Simulation summary

Crystal & Symmetry & Functional & Result & observed \\
\hline
trigonal PbSb$_2$Te$_4$ & P$\bar{3}$m1 & r²SCAN+rVV10 & calculated density 6.43 g/cm^3; formation energy with respect to competing phases 28 meV/atom; cohesive energy 2.88 eV per atom & - \\
Tb2Mg3Si3O12 & I41/acd & r²SCAN & calculated density 5.19 g/cm^3; formation energy with respect to competing phases 10 meV/atom & - \\
monoclinic InTeCl (indium telluride chloride) & Pm & optB86b-vdW & calculated density 4.67 g/cm^3; formation energy with respect to competing phases 30 meV/atom & - \\
CuS & P-6m2 & r²SCAN+rVV10 & calculated density 4.79 g/cm^3; formation energy with respect to competing phases 11 meV/atom; cohesive energy 3.88 eV per atom; DOS(E$_F$) 0.27 per eV per atom & CuS (P63/mmc): cohesive energy = 670.2 kJ/mol (298 K); CuS (covellite, P63/mmc): density = 4.6 g/cm³ \\
rhombohedral Bi$_2$TeCl & R$\bar{3}$m & optB88-vdW & calculated density 6.97 g/cm^3; DOS(E$_F$) 0.07 per eV per atom & - \\
triclinic YP$_{12}$I$_3$ & P$\bar{1}$ & r²SCAN+rVV10 & calculated density 3.50 g/cm^3; cohesive energy 3.57 eV per atom & - \\
tetragonal Li$_2$CaTi$_2$N$_4$ & I4$_1$/acd & r²SCAN & calculated density 2.93 g/cm^3; cohesive energy 5.09 eV per atom & - \\
monoclinic Rb$_2$Sr$_2$W$_3$O$_{12}$ & C2 & r²SCAN & calculated density 4.15 g/cm^3; formation energy with respect to competing phases 94 meV/atom; cohesive energy 5.92 eV per atom & - \\